Computed values

Within r2SCAN+rVV10, interstitial Ta in 2H-MoS2 [P63/mmc] (remark: this charge state isn't settled) is found to have a nearest-neighbour Ta–S distance, charge state +1 of 2.46 Å and a nearest-neighbour Ta–S distance, charge state 0 of 2.25 Å.